{"compound": "the reaction cyclo[CH2CHCHCHCHCH]* → C6H6* + H* on Al/Ru-terminated RuAl(110)", "method": "RPBE//rev-vdW-DF2", "forward activation barrier from the adsorbed reactant [eV]": 0.72}
{"compound": "IrSi", "space_group": "Pnma", "system": "P trapped at a vacancy of Si, P next to 6 Ir and 2 Si", "method": "PBEsol on rescaled r2SCAN geometries", "remark": "not checked against measurements; the lowest interstitial has a host atom off its site, which may take a high barrier to reach; in the undisturbed crystal it would dissolve less, bind to vacancies more strongly and perhaps move faster", "interstitial P–vacancy binding energy without zero-point correction (positive = attractive) [eV]": 5.37, "energy released when the vacancy captures an interstitial P atom (positive if exothermic, with r²SCAN zero-point correction) [eV]": 5.37}